| compound | system | method | remark | result |
|---|---|---|---|---|
| gaseous BeBr⁻ | singlet, anion of: beryllium monobromide | ωB97X-D3(BJ) | - | Hirshfeld charge on Be -0.54 e; Hirshfeld charge on Br -0.46 e |
| gaseous GeEt2⁺ | doublet, cation of: diethylgermanium | ωB97X-D3(BJ) | - | Hirshfeld charge on Ge 0.68 e; Hirshfeld partial charge of each Et group 0.16 e; Hirshfeld spin density on Ge 0.67; Hirshfeld spin population on each ethyl ligand 0.17 |
| Sb adatom on free-standing 1H-WS<sub>2</sub> monolayer with a W monovacancy | - | HSE06+rVV10 on r2SCAN+rVV10 geometries | the same calculation in r2SCAN+rVV10 missed its lab check | maximum binding energy over all sites, relative to the free atom (positive = bound) 4.58 eV; relative energy of the permeation transition state (reference: isolated atom) -1.76 eV; lowest-energy-site energy with respect to an adatom on the pristine monolayer -4.30 eV; transition-state energy for passing through the sheet, relative to an adatom on the pristine sheet -1.48 eV |
| gaseous FeO | name: iron monoxide | ωB97M-V//ωB97X-D3(BJ) | the double hybrid and the other functionals disagree | IP_vert 8.67 eV; adiabatic IP 8.66 eV |